An O atom (bonded to 2 Ga and 1 Zn; 3.90 Å from the defect) at interstitial H (charge -1; as H on metal; nearest metals Zn at 1.6 Å, In at 2.1 Å, Zn at 2.1 Å, Ga at 3.0 Å and In at 3.2 Å) in a-InGaZnO$_{4}$ at a low density of 4.75 g/cm³ was studied in HSE06 on r2SCAN geometries (remark: such values missed their lab check; a learned potential made the glass; usually not the lowest form at this charge), where its quadrupole coupling C_Q of ¹⁷O equals 5.03 MHz.